Computed values

Task: estimate the rev-vdW-DF2 result for MoF6 adsorbed on Mo(321) with an F precoverage of 10.8 nm⁻² (1.11 nm² surface supercell) (remark: it may split as it lands).
Answer: shortest F–Mo bond length between adsorbate and surface 2.38 Å and d_max(Mo-F) within the adsorbate 2.06 Å

Task: estimate the detailed balance with unit sticking on r²SCAN+rVV10//rev-vdW-DF2 result for AlCl2F surface species on a Ni2Al3(10-11) slab with aluminum termination (remark: the same calculation in rev-vdW-DF2 missed its lab check on binding energies).
Answer: log10 k_des(200 °C) in s⁻¹ -11.5, log10 k_des(300 °C) in s⁻¹ -6.6 and log10 k_des(400 °C) in s⁻¹ -3.2